First-principles data

Cr<sub>2</sub>O<sub>3</sub>, slab cut parallel to the (010) plane, t ≈ 8 Å, outermost Cr atoms replaced with Al by r2SCAN => E<sub>vac</sub> − E<sub>VBM</sub> 5.12 eV
Hf<sub>4</sub>IrPd [P4/mcc], palladium-site gold (AuPd), 1-in-4 replacement by PBEsol => substitution energy 0.28 eV
SrCa2Al [P4mm] by PBEsol (remark: without LO-TO splitting) => highest-frequency Γ mode without LO–TO splitting 207 cm^-1
V4CoRu3 [Im-3m] by PBEsol => formation energy per atom -0.18 eV atom⁻¹
La3Ta2N6 [I4/mmm], (101) surface, 7.9 Å film by HISS => E<sub>vac</sub> − E<sub>VBM</sub> 2.22 eV
(010)-oriented MgHgZnTe<sub>3</sub> surface [Cm], 6.7-Å-thick slab by r2SCAN => electron affinity (EA) 3.52 eV
Ca<sub>2</sub>RhPt<sub>3</sub>Sn<sub>4</sub> [P-4m2], neutral rhodium-on-platinum antisite defect (RhPt) (4-fold site), simulation box of 30 atoms by r2SCAN => N(E) within ~0.4 eV of E<sub>F</sub> 0.408 states/eV per atom
Sc6As2S [C2/m], (110) surface, 7.0 Å film by HSE06 => N(E) within ~0.2 eV of E<sub>F</sub> 0.778 states/eV per atom